Computed values

| formula | space group | case | method | remark | result |
|---|---|---|---|---|---|
| amorphous SiO2 with 4.1 OH per nm², carrying the product of O-H* + Mo(C6H6)2 → O-Mo(C6H6)(C6H6·H)* | - | reaction Mo(C6H6)(C6H6·H)* + H2 → MoH(C6H6)(C6H6·H)* + H* (with that H on an atom that held the fragment, and then MoC12H14 leaves to the gas), cell footprint 1.45 nm² | ωB97M-V//r²SCAN+rVV10 | not checked against measurements; one patch of a glass that a learned potential made; the precursor's own reaction is doubtful; the slab has a lower form | final-state energy with products adsorbed, relative to reactants at infinite separation -0.12 eV; reaction energy from the separated reactants to the separated products 1.25 eV; reaction energy for desorption of the gaseous product 1.37 eV |
| bilayer of WSSe (Se-W-S from the bottom) on MoSe2 sliding from AbA BaB to AbA CbC stacking | - | stacking listed bottom to top, anions in uppercase, layers strained to a common in-plane lattice constant | r²SCAN+rVV10 | not checked against measurements | areal interlayer binding energy with AbA BaB stacking order 21.90 meV/Å²; sliding energy barrier from AbA BaB stacking 26.20 meV per unit cell; area-normalised barrier to interlayer sliding from AbA BaB stacking 2.834 meV/Å²; interlayer sliding barrier starting from AbA CbC stacking 3.02 meV per unit cell; peak interlayer shear stress on sliding from AbA BaB stacking 587 MPa |
| bare RuAl(110) | - | C atom (bonded to 3 H and N; one of 4 alike) of intact adsorbed SiMe2(NMe2)2, coverage 1.00 per nm² | r²SCAN on r²SCAN+rVV10 geometries | the hole is probably overscreened in this small cell | Bader charge of C with the core hole (hole charge included) -0.81 e; increase in the adsorbate's Bader electron population with the core hole (an overestimate of the charge transfer) 0.43 |
| gaseous TiMeF | - | name: fluoro(methyl)titanium | ωB97X-D3(BJ) | - | vibrational zero-point energy 0.962 eV; lowest harmonic frequency 95 1/cm; max. harmonic vib. freq. 3124 1/cm |
| electron-induced heterolytic dissociation TiF4(CO) → TiF4⁻ + CO⁺ in the gas phase | - | - | B2GP-PLYP-D3(BJ)//ωB97X-D3(BJ) | not checked against measurements | thermodynamic threshold energy at 0 K 12.55 eV |
| NO adsorbed on ethylbenzene-precovered Ru(0001) (1.3 PhEt/nm²) | - | 1.59 nm² cell, PhEt: ethylbenzene | RPBE//rev-vdW-DF2 | the same calculation in rev-vdW-DF2 missed its lab check on clean surfaces | surface binding energy of the adsorbate, Eb (negative if bound) -2.04 eV |
| a-InGaZnO4 at a low density of 5.53 g/cm³ | - | O atom (bonded to 2 In, 1 Ga and 1 Zn; 2.93 Å from the defect) at an O vacancy holding two H (charge 0; as two H on metals; the missing O was bonded to 2 In and 2 Zn; nearest metals In at 2.0 Å, Zn at 2.2 Å, In at 2.3 Å, Zn at 2.5 Å and Zn at 3.5 Å) | LAK on r²SCAN geometries | such values missed their lab check; a learned potential made the glass | ¹⁷O C_Q -3.92 MHz |
| amorphous In-Ga-Zn-O (In:Ga:Zn = 1:1:4) | - | O atom (bonded to 2 Ga and 1 Zn; 3.71 Å from the defect) at an O vacancy (charge +2; the missing O was bonded to 2 In, 1 Ga and 1 Zn; nearest metals In at 1.9 Å, Zn at 2.0 Å, Ga at 2.4 Å, In at 2.6 Å and Zn at 3.2 Å) | HSE06 on r²SCAN geometries | such values missed their lab check; a learned potential made the glass | ¹⁷O C_Q 5.14 MHz |
| HfO2 (hafnium oxide) | Pca21 | Ta_{i} | DFT-r2SCAN | - | nearest-neighbour Ta–O distance, charge state +5 1.91 Å; nearest-neighbour Ta–O distance, charge state +4 1.93 Å; nearest-neighbour Ta–O distance, charge state +3 1.97 Å; nearest-neighbour Ta–O distance, charge state +2 2.03 Å; nearest-neighbour Ta–O distance, charge state +1 2.09 Å; nearest-neighbour Ta–O distance, charge state -1 2.14 Å |
| Mo2N | I41/amd | Ag migration by the vacancy mechanism, on Mo's site, paired with a vacancy of Mo, rich limits set by the pure elements or spontaneous vacancies, ignoring other compounds | optB86b-vdW on r²SCAN geometries | the same calculation in r2SCAN missed its lab check; the host's order may not be its lowest; the perfect host can distort, which makes this less sure; may not be converged with the cell's size; diffusion in real samples may be far faster | Ea for diffusion, equilibrium cv, Mo-rich 3.34 eV; Ea for diffusion, equilibrium cv, N-rich 3.09 eV |
| bare Mo(110) slab | - | pentanenitrile adsorbed, cell footprint 1.12 nm² | RPBE//r²SCAN+rVV10 | not checked against measurements | E_ads of the molecule (negative = bound) -1.99 eV |
| polar orthorhombic (Pca21) Hf0.5Zr0.5O2 with In on 6.25% of the cation sites and Ta on 6.25% of the cation sites | - | fully relaxed, single Hf14Zr14In2Ta2O64 SQS | DFT-HSE06 | - | εr^S (static, mean) 23.1; long-axis (a) static dielectric constant, strain-clamped 19.9; ε22(0), electronic plus ionic, at fixed strain 25.2; static dielectric constant along the polar c axis at fixed strain 24.1 |
| bare TiN(100) | - | dichlorobis(cyclopentadienyl)hafnium adsorbed, 1.16 nm² cell | RPBE//r²SCAN+rVV10 | not checked against measurements | E_ads of the molecule (negative = bound) 0.22 eV |
| L12 TiIr3 | - | DFT-r2SCAN optimised crystal structure | LAK + Boltzmann transport with a constant mean free path | the same calculation in r2SCAN missed its lab check | Hall carrier concentration nH at 295 K (from the magnitude of the mean RH) 3.37 ×10²² cm⁻³; Hall mobility at 295 K normalized to a 1 nm mean free path 2.20 cm²/Vs |
| chlorine–copper neutral-atom pair in isolation | - | lowest state identified, atoms colliding head-on, vs. initial relative kinetic energy | scalar-relativistic LDA | not checked against measurements | minimum interatomic separation R_min in a collision at 1000 eV 0.4898 Å; minimum interatomic separation R_min in a collision at 3000 eV 0.3271 Å |
| Cu(111) (clean surface) | - | O atom (bonded to C, and to Cu of the surface) of intact adsorbed acetic acid, adsorbate coverage of 1.14 per nm² | r²SCAN on r²SCAN+rVV10 geometries | - | ground-state partial charge on O from Bader analysis -1.22 e; Bader charge of O with the core hole (hole charge included) -0.75 e; increase in the adsorbate's Bader electron population with the core hole (an overestimate of the charge transfer) 0.59 |
| InF3 (01-12) surface | - | reaction In(Me2amd)* + F* + H(Me2amd)(g) → In(Me2amd)2* + HF(g) (Me2amd = N,N'-dimethylacetamidinate) at a top In atom (originally bonded to 6 F), simulation cell with a 1.17 nm² cross-section parallel to the surface | HSE06-D3(BJ)//r²SCAN+rVV10 | not checked against measurements; a state may be metastable | reaction energy for uptake of the ligand 0.89 eV |
| the reaction SiH3N(CH3)2* → N(CH3)2* + SiH3* on Si-terminated hexagonal MoSi2(10-11) | - | - | optB88-vdW//rev-vdW-DF2 | not checked against measurements | reaction energy at infinite separation of the adsorbed species -0.74 eV |
| B–O hydrolysis assisted by HF(aq) in borosilicate glass modeled as the B(OH)2–OSi(OH)3 cluster | - | associative pathway, 3 additional explicit waters, etchant concentration 1 mol/L | LC-ωPBE-D3(BJ)/SMD//B3LYP-D4 | this method missed its lab check; the change with temperature is unreliable | log₁₀(k_TST/s⁻¹) per bond (80 °C, [etchant] = 1 M) 2.7 |
| W(110) (clean surface) | - | N atom (in C4H12N2Sn; bonded to 2 C and Sn, and to W of the surface) of reacted Sn(NMe2)4 (split into C4H12N2Sn (on W) and 2 × C2H6N (on W)), adsorbate coverage of 0.88 per nm² | RPBE ΔSCF on r²SCAN+rVV10 geometries | not checked against measurements; other products may be lower | N 1s binding energy shift with respect to N bound to 2 C and one Sn in gas-phase TDMASn after adding the work function of the adsorbate-free surface -0.12 eV |
| gas-phase dissociation InHMe2 → InHMe + CH3 | - | - | r²SCAN-D4//ωB97X-D3(BJ) | not checked against measurements | bond strength (BDE, 0 K) 2.45 eV |
| wurtzite GaN | P63mc | F on N's site next to Li on Ga's site, in its lowest form at each charge | HSEsol | not checked against measurements | relaxation volume of the defect with charge +1, electron chemical potential at the VBM 5.5 Å³; relaxation volume for q = +1, EF at the CBM 11.4 Å³; dΔE_f/dε for (001) in-plane biaxial strain (positive in tension), q = +1, εF = 0 at the VBM -177 meV/%; rate of change of the formation energy with uniaxial-stress tensile strain along [100], q = +1, Fermi energy at the valence band edge, lowest value over orientations -66 meV/%; max ∂E_form/∂ε for [100] uniaxial stress, tension positive, maximum taken over orientations, charge state q = +1, εF = VBM -56 meV/% |
| tetragonal PbTiO3 | P4mm | Nb on Ti's site | DD-RSH-CAM | - | nearest-neighbour Nb–O distance, charge state +1 1.76 Å; displacement of Nb from the lattice site in charge state +1 0.09 Å; nearest-neighbour Nb–O distance, charge state 0 1.78 Å; displacement of Nb from the lattice site in charge state 0 0.01 Å |
| dissociative electron attachment to gas-phase MoSF4 yielding MoSF3⁻ + F | - | - | B2GP-PLYP-D3(BJ)//ωB97X-D3(BJ) | not checked against measurements | thermodynamic threshold energy at 0 K 2.14 eV |
| gas-phase dissociative ionization e⁻ + tmeda → (CH3)2NCHCH2N(CH3)2 + H⁺ + 2 e⁻ | - | parent molecule: tetramethylethylenediamine | ωB97M-V//ωB97X-D3(BJ) | - | thermodynamic threshold energy at 0 K 17.21 eV |
| gas-phase formation of InHF2 and BH2F from InF3 and BH3 via ligand exchange | - | - | ωB97M-V//ωB97X-D3(BJ) | - | Eckart tunneling coefficient of the highest-lying transition state at 100 °C 1; Eckart tunneling coefficient of the highest-lying transition state at 200 °C 1; Eckart tunneling coefficient of the highest-lying transition state at 300 °C 1; Eckart tunneling coefficient of the highest-lying transition state at 400 °C 1 |
| monoclinic ZrO2 | P21/c | Ti on Zr's site, charge -2, spin 1, about C1 symmetry, nucleus: O with 3 Zr at 2.12 to 2.18 Å and 1 Ti at 2.35 Å, 2.35 Å from the atom with the most spin | r²SCAN on HSE06 geometries | - | ¹⁷O quadrupole coupling constant 0.57 MHz; Voronoi spin population of the atom 0.031 electrons |
| yttrium-doped TiO2 anatase (4 Y in place of titanium and 2 vacant oxygen sites in 8 formula units) | - | lowest-energy configuration in the search, zero-stress geometry, symmetry C2/c, a ≤ b along the parent anatase axes | r²SCAN+rVV10 | not checked against measurements; the anatase cell is probably only metastable; the anatase cell is partly reconstructed | cell length a 3.663 Å; b-axis lattice constant 3.988 Å; c 10.921 Å; V per formula unit 39.79 Å³; largest absolute difference between a cell angle and 90° 4.0 degrees |
| gas-phase reaction MoF5 + SiH4 → MoHF4 + SiH3F | - | - | r²SCAN-D4//PBE0-D3(BJ) | not checked against measurements | ΔH_298K for the reaction -13.5 kJ/mol |
| gas-phase reaction [LaCl3]2 → 2 LaCl3 | - | - | a collision-limit estimate on ωB97M(2)//PBE0-D3(BJ) | not checked against measurements | upper limit of log10 k∞ (k∞ in s⁻¹) at 200 °C -3.3; upper limit of log10 k∞ (k∞ in s⁻¹) at 300 °C 0.7; upper limit of log10 k∞ (k∞ in s⁻¹) at 400 °C 3.4 |
| CHCHCHC* → CHCHC* + CH* on Co/Si-terminated CoSi(100) | - | - | rev-vdW-DF2 | not checked against measurements | reaction energy at infinite separation of the adsorbed species 0.61 eV |
| reaction 1/2 [NiCl2]2(g) + 6 SiH3Cl(g) → NiSi2(s) + 4 SiCl2(g) + 9 H2(g) | - | - | ωB97M(2) with measured sublimation enthalpies and rev-vdW-DF2's formation energy of the solid | the same calculation in ωB97M-V missed its lab check | heat of reaction at 298 K (ΔH) 2.54 eV |